* vanadium sulfide (V3S2) [R32], on the lattice of Ni3S2: DFT (PBEsol) mean NN distance 2.161 Å, average nearest-neighbor distance at the 8-coordinate V site 2.395 Å
* TlCl [Fm-3m], on the lattice of CsCl: DFT (PBEsol) mean NN distance 3.451 Å, average nearest-neighbor distance at the 6-coordinate Tl site 3.451 Å
* 2H-SiC [P63mc], +1.6% biaxial strain in the (11-20) plane, other dimensions held: DFT (PBEsol) mean NN distance 1.898 Å, distance from silicon to the closest atom in its first coordination shell 1.898 Å, maximum first-shell bond length around silicon 1.924 Å
* AlB2N2P [P3m1], -3% biaxial strain in the (0001) plane, other dimensions held: r2SCAN meta-GGA mean NN distance 1.636 Å, distance from aluminum to the closest atom in its first coordination shell 1.813 Å, maximum first-shell bond length around aluminum 1.813 Å